Simulation summary

| Crystal | Space group | Case | Theory | Remark | Result |
|---|---|---|---|---|---|
| Pd3B | Pnma | Ag on the Pd site (AgPd) (13-fold site), 1/24 substitution | DFT-HSE06 | - | density of states within about 0.4 eV of the Fermi level 0.280 states/eV per atom |
| Zr3Pt4Si4 | Immm | - | DFT (LDA) | - | density of states within about 0.4 eV of the Fermi level 0.352 states/eV per atom |
| Zr2Ge | P31m | neutral Zr vacancy (VZr) (11-fold site), cell size N_atoms = 27 | DFT-HSE06 | - | density of states within about 0.4 eV of the Fermi level 0.560 states/eV per atom |
| Ba2Pt2Al3 | C2/m | - | v2-sregTM | - | density of states within about 0.4 eV of the Fermi level 0.571 states/eV per atom |
| AgIn5 | I4/mcm | Pb substituting for In (9-fold site), 1 in 20 | GAM | - | density of states within about 0.4 eV of the Fermi level 0.417 states/eV per atom |
| Au12CuIn3 | Amm2 | neutral Au vacancy (VAu) (site 5 of 7), cell size N_atoms = 32 | DFT-HSE06 | - | density of states within about 0.4 eV of the Fermi level 0.271 states/eV per atom |
| La4PdAg3 | Pmm2 | neutral Ag vacancy (VAg) (site 1 of 3), cell size N_atoms = 32 | DFT-r2SCAN | - | density of states within about 0.4 eV of the Fermi level 0.969 states/eV per atom |
| BeAg2SnSe4 | I-42m | Cu substituting for Be, 1 in 4 | DFT-PBEsol | - | density of states within about 0.4 eV of the Fermi level 0.280 states/eV per atom |
| La2NiCu3Si4 | P-4m2 | Fe on the Cu site (FeCu) (site 1 of 3), 1/9 substitution | DFT-PBEsol | - | density of states within about 0.4 eV of the Fermi level 0.437 states/eV per atom; spin polarisation near the Fermi level -0.59 %; net spin moment of the cell 0.753 μB; largest spin moment on one atom 0.736 μB |
| MgZr3N | Cmcm | Mo on the Zr site (MoZr) (15-fold site), 1/18 substitution | r2SCAN+D3(BJ)-ATM | - | density of states within about 0.4 eV of the Fermi level 0.596 states/eV per atom |
| SrY2S3 | P-3m1 | P on the S site (PS) (next to 6 Y), 1/12 substitution | DFT (LDA) | - | density of states within about 0.4 eV of the Fermi level 0.299 states/eV per atom |
| Rh3CuAl2 | P4/mmm | - | DFT-PBEsol | - | density of states within about 0.4 eV of the Fermi level 0.598 states/eV per atom |
| Sc6BiSb3Te2 | C2 | - | DFT-r2SCAN | - | density of states within about 0.4 eV of the Fermi level 0.452 states/eV per atom; energy of mixing from Sc3Sb2Te and Sc3Bi2Te in the C2/c structure -0.097 meV/atom |
| Sc4Rh2CuZn | R-3m | - | HSE12s | - | density of states within about 0.4 eV of the Fermi level 0.511 states/eV per atom |
| PtPdAl | Pnma | Si substituting for Al, 1 in 8 | DFT-PBEsol | - | density of states within about 0.4 eV of the Fermi level 0.333 states/eV per atom |
| Y3BiTe2 | C2/m | - | DFT-PBEsol | - | density of states within about 0.4 eV of the Fermi level 0.479 states/eV per atom; shear modulus (Hill average) 30.30 GPa; Young's modulus (Hill average) 78.73 GPa; Poisson's ratio (Hill average) 0.299; longitudinal speed of sound in a polycrystal 3.883 km/s; transverse speed of sound in a polycrystal 2.079 km/s |
| hcp titanium | - | Sr on a lattice site (SrTi), 5.56% Sr doping | rev-vdW-DF2 | - | density of states within about 0.4 eV of the Fermi level 1.342 states/eV per atom |
| NbMoCoAl9 | P312 | Ag substituting for Al (site 3 of 4), 1 in 27 | DFT-PBEsol | - | density of states within about 0.4 eV of the Fermi level 0.697 states/eV per atom |
| Ru2NiCu | P2/m | - | DFT-r2SCAN | - | density of states within about 0.4 eV of the Fermi level 1.215 states/eV per atom |
| In2Sn2BiSb | P-4m2 | - | DFT (LDA) | doubtful | density of states within about 0.4 eV of the Fermi level 0.312 states/eV per atom |
| ScPd2Ag | P4/mmm | Cu on the Ag site (CuAg), 1/8 substitution | DFT-HSE06 | - | density of states within about 0.4 eV of the Fermi level 0.296 states/eV per atom |
| Sr4In2N | I41/amd | - | r2SCAN+D3(BJ)-ATM | - | density of states within about 0.4 eV of the Fermi level 0.422 states/eV per atom |
| Mg2Hf2Pt3 | Cm | - | DFT-r2SCAN | - | density of states within about 0.4 eV of the Fermi level 0.306 states/eV per atom |
| Ta5Nb3Si6 | Amm2 | - | DFT-r2SCAN | - | density of states within about 0.4 eV of the Fermi level 0.504 states/eV per atom; energy of mixing from Nb4Si3 and Ta4Si3 in the I4/mmm structure 0.784 meV/atom |